{"compound": "surface reaction Ru(acac)(CO)2(ads) → Ru(CO)2(ads) + acac(ads) on Ru(10-11)", "system": "acac: acetylacetonate", "method": "rev-vdW-DF2", "d_TS(Ru-O), breaking bond [angstrom]": 2.78, "TS imaginary mode frequency with a frozen slab (absolute value) [cm^-1]": 65, "net atomic Bader charges summed over the adsorbate in the transition state [e]": -1.34, "zero-point energy contribution to the forward activation barrier [eV]": -0.02}